1. H GB diffusion in fcc Ir (along the Σ3(112)[1-10] STGB): r²SCAN (remark: this method missed its lab check) ΔE_seg (reference: most stable solute site in bulk Ir, negative = segregation favored) -0.70 eV
2. HfO2 [Pca21], F on O's site next to F on O's site, charge -1, spin 1/2, on the O site with 3 Hf at a mean 2.10 Å and the O site with 4 Hf at a mean 2.18 Å, about C1 symmetry, nucleus: Hf with 5 O at 2.10 to 2.21 Å and 2 F at 2.12 to 2.20 Å, 3.44 Å from the atom with the most spin: PBEsol on HSE06 geometries (remark: this charge is never the stable one; the electron may be partly the host's own) Voronoi spin population of the atom 0.127 electrons
3. otherwise clean GaN(10-10) surface, reaction H* + H* → H2(g) (recombinative desorption) at two bonded surface atoms (Sc-H and N-H), 1.32 nm² cell: rev-vdW-DF2//r2SCAN+rVV10 (remark: r2SCAN+rVV10 missed its lab check on barriers) activation barrier 0.75 eV, Eb,rev referenced to the adsorbed products 0.34 eV, overall activation energy, largest rise from any state to a later one, with desorption included 0.75 eV
4. single Mg adatom at a square-microfacet (A-type) step on the Al(111) surface: transition-state theory on RPBE with r2SCAN+rVV10's prefactor (remark: the same calculation in r2SCAN+rVV10 missed its lab check on barriers; only a scale, as the barrier is under 3 kT) k_terrace per path for hopping (T = 25 °C) 8e+11 s⁻¹, k_terrace per path for hopping (T = 100 °C) 9.1e+11 s⁻¹, k_terrace per path for hopping (T = 250 °C) 1e+12 s⁻¹, k_terrace per path for hopping (T = 400 °C) 1.1e+12 s⁻¹
5. reaction Ru(chd)(CO)3* → Ru(chd)(CO)2* + CO* on Al-terminated RuAl(100) precovered with 4.3 C2H5 per nm², 1.61 nm² cell, chd: 1,3-cyclohexadiene: RPBE//rev-vdW-DF2 (remark: the saddle has no imaginary mode on a rigid slab; DFT didn't follow the whole path) ETS relative to the gas-phase reactant 3.98 eV, ΔETS relative to the clean surface (gas-phase reference for both) 3.06 eV
6. a-InGaZnO4 with OH coverage of 6.9 nm⁻², surface Ga atom (bonded to 3 O, and to N of the adsorbate; 1.0 Å below the adsorbate-free surface's top heavy atom) beside the adsorbed product of the step O-Ta(NMe2)4* + H2O → O-Ta(NMe2)3(OH)* + HNMe2 (earlier: Ta(NMe2)5 binds at O-H and loses NMe2 as HNMe2), coverage 0.86 per nm²: PBEsol ΔSCF on r2SCAN+rVV10 geometries (remark: its lab check passed, but had no case like this; one small patch, and a learned potential made the glass; the surface is metastable, as it has a lower form; its calibration, in a metal, may not carry over; the product may have lower forms) Ga 2p3/2 core-level binding energy (CLBE, from the surface's pre-adsorption vacuum level, aligned to one measured peak) 1121.70 eV
7. siloxane-terminated α-quartz SiO2(0001), bare, etch step (*O)3SiF + HCl(g) → (*O)2SiClF + *OH (HCl breaking the Si-O back bond; once the site has reacted with 1 HF), 1.44 nm² cell: r2SCAN+rVV10 (remark: one edge is a state of the slab's back) E_HOMO (slab, before reaction, vs. vacuum) -8.63 eV, vacuum-aligned LUMO level of the starting slab -2.39 eV
8. S out-diffusion at the N-terminated ε-TaN(10-11) surface, 1.2 S atoms/nm², from its most stable site 2.15 to 4.3 Å deep to that on the surface: rev-vdW-DF2 (remark: not checked against measurements; the saddle leads to a state with a displaced host atom; not the effective barrier, as the route passes a lower minimum that would trap the atom) transition-state energy relative to the initial state, excluding zero-point energy 0.91 eV
9. a-InZnO (In:Zn = 1:1), In atom (bonded to 5 O; 3.96 Å from the defect) at an O vacancy with one H 2.3 Å away (charge -1; as H on metal; the missing O was bonded to 1 In and 3 Zn; the metals nearest to the vacant site are In at 1.9 Å, Zn at 2.0 Å, Zn at 2.2 Å, Zn at 2.2 Å and In at 3.0 Å): LAK on r2SCAN geometries (remark: such values missed their lab check, which had only other elements; a learned potential made the glass; it may ionize in a larger cell; metals trap two of the electrons, and in HSE06 such forms are almost never as stable as charge +1) ¹¹⁵In NMR quadrupolar coupling parameter C_Q -160 MHz
10. the aqueous oxidation of the Si-Si bond of SiH(OSiH3)(SiH3)-SiH3 (a cluster model of silicon's native oxide) by H2O2 with HF, 3 further explicit waters, etchant at 1 mol/L, its parts already together, multistep oxidation: LC-ωPBE-D3(BJ)/SMD//B3LYP-D4 (remark: this method missed its lab check) ΔG‡ at 25 °C (maximum rise in G from the reactants or any prior minimum) 126.0 kJ/mol, base-10 logarithm of the per-bond Eyring rate in s⁻¹ at 25 °C and a pre-associated etchant concentration of 1 mol L⁻¹ -9.3
11. otherwise H-covered Si(110), gain peak (mostly the umbrella of CH3 bonded to Si) in the infrared difference spectrum (after less before, reacting groups only, field normal to the surface, 20 cm-1 line width) of the step SiH3CH3(g) → SiH3* + CH3* (at two bonded surface atoms (bare Si and bare Si)), 1.3 nm² cell: r2SCAN+rVV10 (remark: the product may have lower forms) ω_harm 1249 cm^-1
12. Mg/Ta co-doped tetragonal Hf0.5Zr0.5O2 (P42/nmc) with 3.12% Mg and 6.25% Ta on the cation sites, stress-free, one quasi-random Zr15Hf14Ta2MgO64 cell: r2SCAN+rVV10 (remark: the tetragonal cell is distorted, and is tetragonal only on average) average Bader charge of Ta 3.03 e, average Bader charge of Hf 2.74 e, average Bader charge of Zr 2.70 e, average Bader charge of Mg 1.77 e, average Bader charge of O -1.35 e
13. dissociation of adsorbed Nb(CH3)3Cl2 into adsorbed Nb(CH3)3Cl and adsorbed Cl on the Si-terminated (10-12) surface of NbSi2 precovered with 7.8 Cl per nm², 1.53 nm² cell: RPBE//rev-vdW-DF2 (remark: the layer has a lower arrangement that the search missed; the surface itself rearranges; the layer rearranges into a higher form than its reference, and a lower one may exist; it binds differently on the clean surface) ΔETS relative to the clean surface (gas-phase reference for both) 5.41 eV
14. SiC [#186], wurtzite structure, in tension along [10-10], other stresses relaxed: PBEsol true tensile stress at 1% strain 4.69 GPa, true tensile stress at 2.5% strain 11.5 GPa, true tensile stress at 5% strain 22.2 GPa, true tensile stress at 7.5% strain 31.8 GPa, true tensile stress at 10% strain 40.1 GPa, true tensile stress at 12.5% strain 46.9 GPa
15. theta-Al2O3, hydrogen interstitial defect adjacent to an aluminum vacancy, charge 0, spin 1, on the Al site with 4 O at a mean 1.77 Å, about C1 symmetry, nucleus: O with 2 Al at 1.90 Å, with the most spin: PBEsol on HSE06 geometries a_iso(¹⁷O) -14.5 MHz, A_dip(¹⁷O) (A∥ = A_iso + 2A_dip) -55.1 MHz, ¹⁷O NQCC -12.4 MHz, Voronoi spin population of the atom 0.765 electrons
16. amorphous In-Ga oxide (In:Ga = 1:2), O atom (bonded to 1 In and 2 Ga at 1.83 to 2.16 Å), defect-free, quenched sample 4: r²SCAN (remark: such values missed their lab check; a learned potential made the glass) C_Q (e²qQ/h) of ¹⁷O 5.03 MHz, quadrupole asymmetry parameter η 0.11
17. reaction Cu(P(CH3)3)Cp(g) + 1/2 chd(g) → Cu(s) + 1/2 C6H6(g) + CpH(g) + P(CH3)3(g), chd: 1,3-cyclohexadiene: r2SCAN+rVV10//rev-vdW-DF2 (remark: this method missed its lab check, putting depositions too far uphill) ΔE_elec of reaction -0.38 eV, free energy of reaction, ΔGr, at 200 °C and a partial pressure of 1 bar for each gas -1.05 eV, free energy of reaction, ΔGr, at 300 °C and a partial pressure of 1 bar for each gas -1.17 eV, free energy of reaction, ΔGr, at 400 °C and a partial pressure of 1 bar for each gas -1.29 eV
18. otherwise clean InAs(110) surface, reaction SH* → S* + H* (decomposition of an adsorbed fragment; the group's H moves to a surface As atom that is three or more bonds from its site, and its S atom bonds to a surface In atom that is two bonds from its site) at two bonded surface atoms (In-SH and As-H), 1.57 nm² cell: r2SCAN+rVV10 H-As bond length of the newly formed bond in the product 1.53 Å, S-In bond length of the newly formed bond in the product 2.55 Å
19. the gas-phase dissociative electron attachment e⁻ + Zr(SiH3)(NMe2)3 → Zr(SiH3)(NMe2)2 + NMe2⁻: r2SCAN-D4//ωB97X-D3(BJ) (remark: not checked against measurements) 0 K thermochemical limit for the reaction 3.38 eV
20. Ge4SeS3 [#2], silicon incorporated on the germanium sublattice, an ordered alloy, on the 2i site with 3 S neighbours at a mean 2.44 Å, in the growth that favours it most, with chemical potentials relative to the elements of -1.06 eV for Si and 0 eV for Ge: r2SCAN+rVV10 with HSE06 band edges (remark: not checked against measurements) defect formation energy at the valence band maximum (q = +2) 1.40 eV, defect formation energy at the valence band maximum (q = +1) 1.47 eV, defect formation energy at the valence band maximum (q = 0) 1.41 eV, energy of defect formation with the Fermi level at the gap centre 1.41 eV
21. HfO2 on SiO2 (both amorphous), O atom (bonded to 1 H at 0.98 Å, 1 Si at 1.66 Å and 1 Hf at 2.35 Å; bonded to the added H; 0.7 Å into the amorphous SiO2 from the interface) at interstitial H (charge +1; 0.9 Å into the amorphous SiO2 from the interface) in a stack: r2SCAN ΔSCF on HSE06 geometries (remark: atoms' shifts narrowly missed their lab check; one small model of the interface; includes this model's interface dipole) oxygen 1s binding energy minus its average over the interior of the amorphous HfO2 lacking the defect 3.13 eV
22. protonolysis reaction SiF4(g) + PH3(g) → PH2SiF3(g) + HF(g): transition-state theory with Eckart tunneling on CCSD(T)//ωB97X-D3(BJ) (remark: the same calculation in ωB97M-V missed its lab check on rates) log10 k at 100 °C (high-pressure limit, k in cm³ molecule⁻¹ s⁻¹) -48.5, log10 k at 200 °C (high-pressure limit, k in cm³ molecule⁻¹ s⁻¹) -41.0, log10 k at 300 °C (high-pressure limit, k in cm³ molecule⁻¹ s⁻¹) -36.1, log10 k at 400 °C (high-pressure limit, k in cm³ molecule⁻¹ s⁻¹) -32.5
23. hydrogen-covered GaP(001)-(2×2) surface, reaction Si2H6(g) + H* → SiH3* + SiH4(g) (exchange with a surface group; the molecule's Si atom bonds to the surface group's H atom, and the rest of the molecule stays on the surface) at a surface P atom, one H on each dimer, 1.18 nm² cell: r2SCAN+rVV10 TS bond length of the new Si-H bond 1.69 Å, Si-Si distance at the transition state (a bond that the reaction breaks) 2.78 Å, saddle-point distance R(P···H) of the bond broken in the reaction 1.87 Å, imaginary wavenumber of the transition state (lower limit) 775 cm^-1
24. a-GaZnO (Ga:Zn = 5:1), Zn atom (bonded to 5 O at 1.95 to 2.27 Å), defect-free, quenched sample 6: HSE06 on r2SCAN geometries (remark: such values missed their lab check; a learned potential made the glass) zinc-67 quadrupolar coupling C_Q 31.7 MHz
25. crystalline BAs (F-43m) containing 6.25 Se_As impurities per hundred As sites (2.3×10²¹ cm⁻³), periodic array of neutral dopants, at the undoped r2SCAN lattice, no spin-orbit coupling: r²SCAN (remark: the same calculation in HSE06 missed its lab check) εF − εv 1.765 eV, electron optical effective mass 0.415 m_e, bare plasma frequency ωp 2.75 eV
26. 4H-SiC (space group P6₃mc) in which Mg replaces 6.25% of the Si atoms (3.0×10²¹ cm⁻³), periodic array of neutral dopants, site beside 4 C (quasi-cubic), at the undoped r2SCAN lattice, site symmetry 3m, no spin-orbit coupling: HSE06 on r2SCAN geometries (remark: not checked against measurements; another form is close in energy, and other methods may prefer it; one dopant per cell can't show mixed charge states) ratio of free-carrier concentration in the host bands to dopant concentration 0.00
27. intermediate in the gas-phase exchange of ligands between CrO2Cl2 and AlH(CH3)2 to give CrH(O)2Cl and Al(CH3)2Cl, singlet, with both the old and the new bonds: ωB97X-D3(BJ) ΔS(298 K, 1 bar) relative to separated reactants -162.3 J/(mol K), Cr–Al bond length (additional bond between the reactants) 2.98 Å, Mayer bond index of the additional Cr–Al bond joining the two reactants 0.19, total Hirshfeld charge of the reactant 1 fragment -0.10 e
28. wurtzite BeO, zinc incorporated on the beryllium sublattice, charge -2: PBEsol (partly with r2SCAN force constants) + T-matrix (remark: not checked against measurements; the defect's scattering is probably a little low; a charged defect's resonance can depend on the cell's size) lowest phonon scattering resonance frequency (sharp or broad) from phase-shift analysis 3.5 THz
29. C [Fd-3m], B on C's site next to Mg on C's site, charge +1, spin 1, about C3v symmetry, nucleus: C with 4 C at 1.53 to 1.54 Å, 3.74 Å from the atom with the most spin, mean of 6 alike: r2SCAN on HSE06 geometries (remark: in a test radical the isotropic part was over 25% off the all-electron value) isotropic HFCC for ¹³C 2.57 MHz, dipolar part of the ¹³C hyperfine interaction, (A∥ − A_iso)/2 0.84 MHz
30. the reaction Rh(EtCp)(cod)* → Rh(cyclo[CCH2CH2CHCHCH2CH2CH])(EtCp)* + H* on Rh(100), cod: 1,5-cyclooctadiene: optB88-vdW//rev-vdW-DF2 (remark: the same calculation in rev-vdW-DF2 missed its lab check; an adsorbed state has a lower form, perhaps behind a barrier; the path may rise further; only an estimate, as no saddle converged; further bonds break past the saddle) activation barrier relative to the adsorbed reactant 0.12 eV
31. H/Ge(110) at a coverage of one H on every top-layer Ge atom, etch step (*Ge)(*GeH)2GeI + HI(g) → (*GeH)2GeI2 + *GeH (HI breaking the Ge-Ge back bond), 1.36 nm² cell: RPBE//r2SCAN+rVV10 (remark: not checked against measurements) initial-state adsorption energy Ead (negative for binding) 0.05 eV
32. NH2- and NH-terminated a-Si3N4 (rearranged structure), one impact of a neutral 50 eV Ar atom, incident at 75° from the normal, on a line that passes 0.93 Å from H 0.8 Å below the top and 1.55 Å from N 1.4 Å below the top, slab at 0 K, depths below the host's highest atom, negative above it: r2SCAN molecular dynamics (remark: one trajectory, not a mean; a learned potential made the glass) projectile depth after 22.6 fs -0.16 Å, projectile depth after 27.2 fs -0.14 Å, projectile depth after 54.4 fs -0.30 Å, projectile depth after 81.6 fs -0.55 Å, projectile depth after 108.7 fs -1.02 Å, projectile depth after 135.8 fs -1.69 Å